Calculations on BaCoO₂ (P3₁21, No. 152) with r2SCAN meta-GGA yield a magnetic moment of 0.75 μB per atom. Calculations on Co₃NiO₈ (R3̄m, No. 166) with rVV10 yield a mean atomic volume of 10.1 Å^3/atom.